PbHgS2 [R3m], on the lattice of PbCdS2; HSE06@PBE; computed band-gap energy: 1.5 eV
trigonal ordered Sc0.25In0.25Al0.5N [P3m1, No. 156], (10-10)-plane biaxial strain: -3%; DFT (r2SCAN); computed band-gap energy: 2.0 eV
Sc3Ta3Cd2 [P-4m2], +1% biaxial strain in the (100) plane; DFT (PBE); computed band-gap energy: 0.0 eV
monoclinic Lu1 O7 Sc1 Si2 [C2, No. 5], (100)-plane biaxial strain: +3.6%; DFT (PBEsol); computed band-gap energy: 4.4 eV
TiMoN2 [P-3m1], +1.5% biaxial strain in the (0001) plane, other dimensions held; DFT-LDA; computed band-gap energy: 0.0 eV
trigonal Pt1 S2 Se6 W3 [P3m1, No. 156]; HSE06+D3(BJ)-ATM; computed band-gap energy: 0.0 eV
hexagonal S2 Te2 Ti1 W1 [P-6m2, No. 187]; HSEsol; computed band-gap energy: 0.0 eV
marcasite-type iron diselenide [Pnnm, No. 58]; HSEsol (remark: doubtful: the step to a band edge, which was taken from another method's bands, may not hold here); computed band-gap energy: 1.5 eV [measured: band gap 1.0 eV (orthorhombic)]
cubic strontium stannate [Pm-3m, No. 221], fixed SrTiO3 cell; hybrid DFT (HSE06); computed band-gap energy: 4.4 eV [measured: unstrained SrSnO3 (Pnma): band gap 4.0 eV (approximate value)]
rhombohedral K3 Sb1 Te4 [R3c, No. 161], under uniaxial strain of -2.4% in the [11-20] direction; DFT (PBE); computed band-gap energy: 0.4 eV
orthorhombic Ba3SnTi2O9 (barium tin titanium oxide) [Cmmm, No. 65]; PBE+U; computed band-gap energy: 2.8 eV
monoclinic As1 Lu1 Sb1 [C2, No. 5]; TPSS; computed band-gap energy: 0.0 eV